{"compound": "ZnO", "space_group": "F-43m", "method": "HSE06 hybrid DFT", "calculated electronic band gap [eV]": 2.4, "expt.": "band gap 3.27 eV (zinc blende)"}